First-principles data

Compound & Space group & Theory & Formation energy [eV/atom] \\
\hline
InGeGaTe3 & I4mm & r²SCAN & -0.19 \\
trigonal Y₂ZrCu₃ intermetallic & P3̄m1 & PET-OMat-S (machine-learned potential) & -0.16 \\
Mg2CdAu3Zn2 & Immm & r²SCAN & -0.34 \\
tetragonal Mg₂CdZn₂S₅ (magnesium cadmium zinc sulfide) & I4̄m2 & HSE06 & -1.16 \\